Calculated properties

Within MS-PBEl, C_i^× in AsOsZr in P31m, #157 (27-atom cell, from the pure elements) (remark: doubtful: it includes the strain energy of another functional's geometry) is found to have a formation enthalpy of 1.3 eV.
V_Au^× (site 4 of 5) in Au5In6Sb4 in P1, #1 (30-atom cell, from the pure elements) was studied in PET-OMat-S (machine-learned potential), where its formation enthalpy equals 0.8 eV.
V_Ga^× (5-fold site) in ordered SrAu2Ga1.5Al0.5 in P-4m2, #115 (30-atom cell, from the pure elements) was studied in r2SCAN meta-GGA, where its formation enthalpy equals 1.2 eV.
Co_i^× in CoO6RhSr in P312, #149 (27-atom cell, from the pure elements) was studied in optB88-vdW (remark: doubtful: it includes the strain energy of another functional's geometry), where its formation enthalpy equals -3.6 eV.
Ga_i^× in Al2Ga3N6Sc in R3, #146 (48-atom cell, from the pure elements) was studied in SCAN+rVV10 (remark: doubtful: it includes the strain energy of another functional's geometry), where its formation enthalpy equals 7.5 eV.
Within HSE06 hybrid DFT, V_Sn^× (site 2 of 2) in ordered Mg0.5Hg0.5SnTe2 in P2/m, #10 (32-atom cell, from the pure elements) (remark: doubtful: it includes the strain energy of another functional's geometry) is found to have a formation enthalpy of 0.3 eV.
Within r2SCAN meta-GGA, a neutral In vacancy (site 2 of 2) in In2AlSb3 in Pmmn (24-atom cell, from the pure elements) (remark: doubtful: it includes the strain energy of another functional's geometry) is found to have a formation enthalpy of 0.5 eV.
Within HSE06 hybrid DFT, V_La^× in LaMgSn6 in P4/mmm, #123 (32-atom cell, from the pure elements) (remark: doubtful: it includes the strain energy of another functional's geometry) is found to have a formation enthalpy of 3.4 eV.